compound	symmetry	case	theory	remark	result
(110)-oriented Fe3AlSi2 surface	P4/mmm	7.8 Å film	DFT-PBEsol	-	average DOS within approximately ±0.2 eV of the Fermi level 0.877 states/eV per atom; spin polarization near E_F -43.48 %; max. atomic spin moment m_s 0.936 μB
Mg3Nb6O11	P-3m1	Be substituting for Mg (4-fold site), 1 in 9	MACE-MPA-0 (machine-learned potential)	-	energy of substitution 1.3 eV
Mg5Zn3	P63/mcm	Sn substituting for Mg (8-fold site), 1 in 20	PET-OMat-S (machine-learned potential)	-	energy of substitution 0.2 eV
Ba2AuCuAs2	P-6m2	-	SG4	-	average DOS within approximately ±0.2 eV of the Fermi level 0.123 states/eV per atom
La5AgZn4	-	(110) film, about 8 Å thick, with Li for the outermost Ag	SOGGA	-	work function 3.1 eV
Nb2FeB2	P4/mbm	neutral B_i center, 30-atom cell	DFT-HSE06	-	average DOS within approximately ±0.4 eV of the Fermi level 0.239 states/eV per atom; spin polarization near E_F 6.27 %; net spin magnetisation per cell 13.84 μB; max. atomic spin moment m_s 2.803 μB
Hf6Ta4AlGaC4	Cm	-	DFT-PBEsol	-	average distance from Al to its 12 nearest neighbors 3.019 angstrom; average distance from Ga to its 12 nearest neighbors 3.017 angstrom
TaNbC2	P-6m2	N_C center (next to 3 Nb and 2 Ta), 1 in 16	DFT-PBEsol	-	energy of substitution -1.4 eV
bridgmanite (magnesium metasilicate)	-	As_O center (4-fold site), 1 in 24	MN15-L	-	net spin magnetisation per cell 1 μB; max. atomic spin moment m_s 0.423 μB
BaAl2S4 (barium thioaluminate)	P4/nbm	(100) surface, 15.3 Å film	r2SCAN+SOC	-	IP 6.5 eV
RuPtAl4	R-3m	-	BEEF-vdW	-	average DOS within approximately ±0.2 eV of the Fermi level 0.473 states/eV per atom
LaAu2ZnGa2	P-3m1	-	PET-MAD-S 1.6 (machine-learned potential)	-	lowest ω_opt(Γ) (< 0 if imaginary) 39.88 cm⁻¹
BeV2O6	C2	-	MACE-MPA-0 (machine-learned potential)	doubtful	bulk modulus B_0 103 GPa
LaAg4Sn	F-43m	-	DFT-HSE06	-	average DOS within approximately ±0.4 eV of the Fermi level 0.444 states/eV per atom
Sc2AlN	P63/mmc	Zn_Al center, 1 in 8	DFT (LDA)	doubtful: it includes the strain energy of another functional's geometry	energy of substitution 0.6 eV
PtPdNi3	C2/m	neutral Pt_Ni center (next to 5 Ni, 5 Pd and 1 Pt), 30-atom cell	r2SCAN+rVV10	-	average DOS within approximately ±0.4 eV of the Fermi level 0.990 states/eV per atom; spin polarization near E_F -62.26 %; net spin magnetisation per cell 18.19 μB; max. atomic spin moment m_s 0.992 μB
Zr5C3Sn2	C2/m	N_C center (site 2 of 2), 1 in 9	PET-OMat-S (machine-learned potential)	-	energy of substitution -1.6 eV
(100)-oriented RbK2OsO4 surface	I-4m2	6.3 Å film	r2SCAN+rVV10	-	IP 3.3 eV
MgMnGe	P4/nmm	(100) surface, 5.7 Å film	DFT-PBEsol	-	net magnetization 0.8 μB per atom
Ba2LaRuO6	R-3	Y_Ba center, 1 in 6	r2SCAN+D3(BJ)	not the ground state	energy of substitution -1.0 eV
(100)-oriented perovskite NaCoF3 surface	-	11.2 Å film	DFT-HSE06	not the ground state	surface energy σ 0.5 J m⁻²
Ta3Pt4	-	(110) film, about 7 Å thick	DFT-r2SCAN	-	calculated E_gap 0.0 eV
Hf2Pd2Cu2InGa	P-4m2	neutral In_Ga center, 32-atom cell	r2SCAN+SOC	-	average DOS within approximately ±0.4 eV of the Fermi level 0.358 states/eV per atom
CaCu4P2	P42/mnm	-	DFT-r2SCAN	-	a-axis lattice constant 7.256 angstrom; cell length c 3.777 angstrom; calculated density 5.949 g/cm^3; average nearest-neighbor distance 2.430 angstrom; minimum nearest-neighbour distance 2.356 angstrom
ZrTaIr6	P4/mmm	neutral v_Ir center (site 1 of 2), 32-atom cell, from the pure elements	r2SCAN+SOC	-	E_form 3.2 eV
SnGeSeTe	Pm	-	rev-vdW-DF2	-	atomic volume 28 Å³/atom
(10-11)-oriented LiCo6Ge6 surface	P6/mmm	7.5 Å film	DFT-HSE06	-	calculated E_gap 0.0 eV
Y2Ni4CuAs3	P-4m2	neutral Y interstitial, 30-atom cell	r2SCAN+rVV10	-	average DOS within approximately ±0.4 eV of the Fermi level 0.466 states/eV per atom
YFeF6	Fm-3m	(001) surface, 8.2 Å film	DFT-HSE06	-	average nearest-neighbor distance 1.953 angstrom; z_max − z_min of the slab's atomic positions 8.189 angstrom; minimum nearest-neighbour distance 1.767 angstrom
(110)-oriented Sc5As4Se surface	I4/m	12.1 Å film	DFT-r2SCAN	-	average DOS within approximately ±0.2 eV of the Fermi level 0.221 states/eV per atom
Nb6Mo5Pt	C2/m	neutral Mo_Nb center (next to 6 Mo, 6 Nb and 2 Pt), 24-atom cell, from the pure elements	DFT-r2SCAN	-	E_form 0.6 eV
Ba8Pd3Cu	R-3m	Li_Pd center, 1 in 6	DFT-r2SCAN	-	energy of substitution 2.1 eV